one Mn atom on suspended single-layer 1H-WS$_2$ with one O substituting for S on the upper side, adsorbed from below
functional: r2SCAN+rVV10
remark: this method missed its lab check
height above the mid-plane of the sheet: -3.26 Å

one K atom on free-standing monolayer 1H-WS2 with a vacancy of one W and three of its S neighbours (cut from the upper face), where it lands from below
functional: r2SCAN+rVV10
remark: this method missed its lab check
height above the mid-plane of the sheet: -3.33 Å

one Na atom on free-standing monolayer 1H-NbS2 with one S vacancy in the upper face, where it lands from above
functional: rev-vdW-DF2
remark: the same calculation in r2SCAN+rVV10 missed its lab check
height above the mid-plane of the sheet: 3.10 Å

one Ti atom on suspended single-layer 1H-MoTe$_2$ with one O substituting for Te on the upper side, transition state for permeation through the layer
functional: r2SCAN+rVV10
height above the mid-plane of the sheet: -2.31 Å
atoms-in-molecules (AIM) charge on Ti: 1.17 e
μ_Ti (Hirshfeld): 0.92 Bohr magnetons
total spin moment of the cell: 2 Bohr magnetons
shortest Ti-Mo distance: 2.50 Å
shortest Ti-Te distance: 2.53 Å

one Rh atom on suspended single-layer 1H-MoSe$_2$ with one O substituting for Se on the upper side, adsorbed from below
functional: r2SCAN+rVV10
remark: this method missed its lab check
height above the mid-plane of the sheet: -2.81 Å

lone indium atom on a free-standing one-layer 1H-WSe$_2$ membrane with one missing Se atom in the top face, adsorbed from below
functional: r2SCAN+rVV10
remark: this method missed its lab check
height above the mid-plane of the sheet: -3.90 Å

one Bi atom on free-standing monolayer GaS with one S vacancy in the upper face, where it lands from above
functional: r2SCAN+rVV10
remark: this method missed its lab check
height above the mid-plane of the sheet: 3.07 Å

one Ni atom on suspended single-layer 1H-MoS$_2$ with one O substituting for S on the upper side, adsorbed from below
functional: r2SCAN+rVV10
remark: this method missed its lab check
height above the mid-plane of the sheet: -2.52 Å

one hafnium atom on an unsupported 1T-phase HfS$_2$ monolayer with one sulfur vacancy on the upper side, transition state for permeation through the layer
functional: r2SCAN+rVV10
height above the mid-plane of the sheet: -1.29 Å
atoms-in-molecules (AIM) charge on Hf: 1.40 e
shortest Hf-S distance: 2.33 Å
d(Hf-Hf)_min: 2.98 Å
ΔE$_{def}$(sheet): 4.84 eV

one chromium atom on an unsupported 1T-phase ZrS$_2$ monolayer with one sulfur vacancy on the upper side, transition state for permeation through the layer
functional: r2SCAN+rVV10
height above the mid-plane of the sheet: -0.34 Å
atoms-in-molecules (AIM) charge on Cr: 0.71 e
μ_Cr (Hirshfeld): 3.44 Bohr magnetons
total spin moment of the cell: 2 Bohr magnetons
shortest Cr-S distance: 2.34 Å
shortest Cr-Zr distance: 2.65 Å

one calcium atom on an unsupported hexagonal BN monolayer with a 21.8° tilt boundary of five- and seven-membered rings, with B-B bonds, adsorbed from below
functional: r2SCAN+rVV10
remark: this method missed its lab check
height above the mid-plane of the sheet: -2.07 Å

one Ag atom on free-standing monolayer 1H-MoS2 with one S vacancy in the upper face, at 4% biaxial tension, at the transition state for passing through
functional: r2SCAN+rVV10
height above the mid-plane of the sheet: -1.70 Å
atoms-in-molecules (AIM) charge on Ag: 0.33 e
μ_Ag (Hirshfeld): 0.01 Bohr magnetons
total spin moment of the cell: 1 Bohr magnetons
shortest Ag-S distance: 2.28 Å
shortest Ag-Mo distance: 2.72 Å

lone rhodium atom on a free-standing one-layer 1H-MoS$_2$ membrane with one missing S atom in the top face, deposited from above, final relaxed position
functional: r2SCAN+rVV10
remark: this method missed its lab check
height above the mid-plane of the sheet: 1.87 Å

single K atom on free-standing ML 1H-WSe$_2$ with an in-plane Se divacancy, both vacancies in the top face at adjacent sites, deposited from above, final relaxed position
functional: r2SCAN+rVV10
remark: this method missed its lab check
height above the mid-plane of the sheet: 3.37 Å

one Re atom on free-standing monolayer 1H-WSe2 with one W vacancy, where it lands from above
functional: r2SCAN+rVV10
remark: this method missed its lab check
height above the mid-plane of the sheet: 0.00 Å

isolated Mo atom on free-standing monolayer octahedral (1T) PtSe$_2$ with one Pt site vacant, deposited from above, final relaxed position
functional: r2SCAN+rVV10
remark: this method missed its lab check
height above the mid-plane of the sheet: 2.47 Å